{"compound": "Zn₂InF₈", "space_group": "P1̄", "method": "r²SCAN+rVV10", "stiffness matrix element C45 [GPa]": 0.3, "stiffness matrix element C46 [GPa]": 3.1, "stiffness matrix element C56 [GPa]": 0.7}
{"compound": "Ag2Pd(NO2)4", "space_group": "P21/c", "method": "DFT (r2SCAN)", "calculated min. direct gap [eV]": 2.17}
{"compound": "LaAuZn3", "space_group": "I4mm", "method": "DFT (r2SCAN)", "ε2^inter(0.5 eV)": 91, "ε2^inter(0.75 eV)": 71, "ε2^inter(1 eV)": 40, "ε2^inter(1.25 eV)": 22, "ε2^inter(1.5 eV)": 18, "ε2^inter(2 eV)": 11}
{"compound": "BaYNiSe₃", "space_group": "Cmcm", "method": "r²SCAN+rVV10", "electric field gradient Vzz at Ba [×10²¹ V/m²]": 2.55, "asymmetry parameter of the electric field gradient at Ba": 0.42, "Ba quadrupolar coupling magnitude [MHz]": 14.5, "highest NQR transition frequency for Ba [MHz]": 7.48, "electric field gradient Vzz at Y [×10²¹ V/m²]": -1.53, "asymmetry parameter of the electric field gradient at Y": 0.99}